Cu(NO3)2 [Cmc21] / r2SCAN+U+rVV10 / mass per unit volume 2.68 g/cm³ / formation energy ΔEcp relative to the most competing phases 6 meV per atom
Rb8FeSb7S16 [C2] / r2SCAN+rVV10 (remark: the magnetic order is undecided) / net magnetization 0.2 μB per atom
CuPt2O3 [Ama2] / DFT (r2SCAN) / G 49 GPa / elastic modulus 135 GPa
RbKLa2S4 [Pnma], (102) face / r2SCAN+rVV10 / γ_surf 0.6 J/m2
CaZn4S5 [P213] / r2SCAN+rVV10 / net magnetization 0.0 μB per atom
Nd2MoTe4O14 [P-1], antimony atom occupying a tellurium lattice site (Sb(Te)) / r2SCAN, against HSE06's band edges (remark: 4f levels left out) / donor depth below Ec 2.92 eV / depth ΔE of the deepest defect level from the closer of Ec and Ev 1.50 eV / dopant acceptor ionisation energy from the valence-band edge 1.50 eV
Tl2Mg7Zn15Te24 [P1], (001) face / DFT (r2SCAN) / γ_surf 0.3 J/m2
Mg2RuH6 [Fm-3m] / DFT (r2SCAN) / atomic volume 8 Å³/atom